formula  space group  functional  remark  E_form [eV/atom]
orthorhombic Al4CuRu3  Cmmm, No. 65  hybrid DFT (HSE06)  doubtful: it includes the strain energy of another functional's geometry  -0.84
orthorhombic BiSnAu  Fddd, No. 70  DFT (LDA)  doubtful: it includes the strain energy of another functional's geometry  -0.02
tetragonal BiCdBaF  P4/nmm, No. 129  SevenNet-l3i5 (machine-learned potential)  -  -1.76
monoclinic Al5GaP4Sb2  Cm, No. 8  DFT (PBEsol)  -  -0.35